According to r2SCAN, Mg3Te2S (space group Cc) (at 0.5 GPa) has a computed band gap of 2.99 eV.
At the HSE06 level, Li$_2$CdSiSe$_2$STe (space group Cm, #8) shows a computed band gap of 2.54 eV.
According to HSE06, Ge$_4$S$_2$SeTe (space group C2/m, #12) has a computed band gap of 0.38 eV.
According to HSE06, RbK₂H₃ (space group Immm, no. 71) has a computed band gap of 3.70 eV.
According to CAM-B3LYP, LaBi2O4Br (space group P4/mmm) has a computed band gap of 4.85 eV.
At the mBJ level, Li$_3$LaAs$_2$ (space group P$\bar{3}$m1, #164) (at the lattice parameters of Li$_3$LaSb$_2$) shows a computed band gap of 1.28 eV.
According to PBEsol, Cs$_3$KLi$_2$P$_2$ (space group Pm, #6) (+2.25% [001]/[010] shear strain) has a computed band gap of 1.02 eV.
At the rMS-RPBEl level, Cu$_3$AsS$_4$ (space group P$\bar{4}$3m, #215) (+2.4% biaxial strain in (001), no Poisson relaxation) shows a computed band gap of 0.00 eV. In the lab, unstrained Cu3AsS4 (phase not stated) shows a band gap of 1.24 eV (298 K).
At the PBEsol level, Cu2Ti (space group Cmcm) shows a computed band gap of 0.00 eV.
At the DD-RSH-CAM level, pyrite-type GeO$_2$ shows a computed band gap of 4.22 eV. Measurements on GeO2 (rutile, P42/mnm) find a band gap of 4.68 eV.
At the RS-DDH+SOC level, MgLiCuSnS$_4$ (space group I$\bar{4}$, #82) (+3% isotropic strain within the (001) plane) shows a computed band gap of 2.33 eV.
At the HSE06 level, SiS$_2$ (space group P3$_2$21, #154) (under an applied pressure of 3 GPa) shows a computed band gap of 3.29 eV.
At the HSE06 level, Ca$_3$AlN (space group Pm$\bar{3}$m, #221) shows a computed band gap of 0.00 eV.
According to PBEsol, In$_5$Al$_2$As$_4$P$_3$ (space group R3m, #160) has a computed band gap of 0.27 eV.
At the HSE06 level, YNb$_2$B$_6$ (space group P6/mmm, #191) shows a computed band gap of 0.00 eV.
According to HISS, LaIr2B2 (space group Fddd) has a computed band gap of 0.00 eV.
According to optPBE-vdW, CdAs$_2$ (space group P$\bar{3}$m1, #164) has a computed band gap of 0.00 eV. Experimentally, CdAs2 (I4122) has a band gap of 1.0 eV (approximate value, crystalline).
According to LDA, Sn2Ge2STe3 (space group R3m) (+1.5% biaxial strain in the (0001) plane) has a computed band gap of 0.30 eV.
According to DD-r2SCANH+SOC, Cs$_4$TlBr$_5$ (space group I4, #79) (+1% isotropic strain within the (001) plane) has a computed band gap of 6.10 eV.
At the r2SCAN level, TiTaMnNi (space group F$\bar{4}$3m, #216) (-1% isotropic strain within the (001) plane) shows a computed band gap of 0.00 eV.
At the HSE06 level, Zr$_6$Ni$_2$ON (space group C2/m, #12) shows a computed band gap of 0.00 eV.
According to HSE06, Rb$_2$AsOF$_5$ (space group I4mm, #107) (+1% isotropic strain within the (110) plane) has a computed band gap of 5.47 eV.
According to AM05, AuSn (space group P2$_1$/m, #11) has a computed band gap of 0.00 eV. In the lab, AuSn (B8_1, P63/mmc) shows a band gap of 0 eV (a metal, no gap).
According to OFR2, SrScPt$_2$Ga$_4$ (space group Amm2, #38) has a computed band gap of 0.00 eV.
At the vdW-DF3-opt1 level, TiMoAgAl (space group Pmmm, #47) shows a computed band gap of 0.00 eV.
At the LDA level, CaBi2S3O (space group Cm) shows a computed band gap of 0.94 eV.
According to PBEsol, SrPbHf2O6 (space group Imm2) (+2% uniaxial strain along [001]) has a computed band gap of 3.33 eV.
At the r2SCAN level, CsNa2BiBr6 (space group R3) (+2.4% biaxial strain in the (0001) plane) shows a computed band gap of 3.84 eV.
At the HSE06 level, Lu2CrO6 (space group I-42m) (on the lattice of Lu2MoO6) shows a computed band gap of 3.69 eV.
According to HISS, Ca2GaAl (space group R3m) (on the lattice of Ba2GaAl) has a computed band gap of 0.00 eV.
At the HSEsol level, Sc$_9$Hf$_2$Zr (space group Immm, #71) (-1.5% [010] uniaxial strain) shows a computed band gap of 0.00 eV.
According to HSE06+D3(BJ), α-Sb$_2$Te$_3$ (+3.6% [11$\bar{2}$0]/[0001] shear strain) has a computed band gap of 0.15 eV. In experiments on unstrained Sb2Te3 (R-3m), the band gap is 0.3 eV (300 K).